Calculations on the molybdenum film growth reaction Mo(PF3)6(g) + 9 CH3OH(g) → Mo(s) + 9 CO(g) + 6 PH3(g) + 18 HF(g) with ωB97M(2) with measured sublimation enthalpies (remark: the same calculation in ωB97M-V missed its lab check) yield a reaction enthalpy at 298 K of 20.32 eV.